Calculations on Bi on Si's site next to Ge on Si's site in diamond cubic Si [Fd-3m] (charge +1, atom: Bi with 3 Si at 2.62 Å and 1 Ge at 2.66 Å, part of the defect) with r²SCAN ΔSCF (remark: such values missed their lab check, which had only other elements; one k-point can split like atoms by about 0.3 eV; the frozen core may make Bi's shifts too large) yield a core-level Bi 4f binding-energy shift (relative to Bi on Si's site at charge +1) of -0.04 eV, an initial-state part of the Bi 4f shift (relative to Bi on Si's site at charge +1) of -0.03 eV and a final-state (screening) part of the Bi 4f shift (relative to Bi on Si's site at charge +1) of -0.01 eV.